DFT results

Within r2SCAN, Ga$_{4}$CdAs$_{4}$S [R3m] is found to have a band centre from the valence band top (filled shells, As 4s) of -10.92 eV, an electrons per atom (filled shells, As 4p) of 3.7, a band centre from the valence band top (filled shells, As 4p) of -2.91 eV, an electrons per atom (filled shells, S 3p) of 5.0 and a band centre from the valence band top (filled shells, S 3p) of -3.39 eV.
C$_{11}$H$_{11}$F$_{5}$O$_{3}$S [P$\bar{1}$] was studied in r2SCAN+rVV10, where its electron mass (at 10° from c) equals 8.2 m_e and its electron mass (at 12° from the normal to the bc plane) equals 41 m_e.
Sc3Zr3TiN8 [R-3m] was studied in r2SCAN, where its nearest neighbours (Ti–N) equals 2.09 Å, its nearest neighbours (Zr–N) equals 2.23 Å and its nearest neighbours (Sc–N) equals 2.24 Å.
Rb6NpO6 [R-3] was studied in r2SCAN+U, where its electrons per atom (filled shells, Rb 4p) equals 5.9, its band centre from the valence band top (filled shells, Rb 4p) equals -10.48 eV, its electrons per atom (filled shells, Np 6d) equals 1.8, its band centre from the valence band top (filled shells, Np 6d) equals -2.24 eV, its electrons per atom (filled shells, Np 5f) equals 3.5 and its band centre from the valence band top (filled shells, Np 5f) equals -0.91 eV.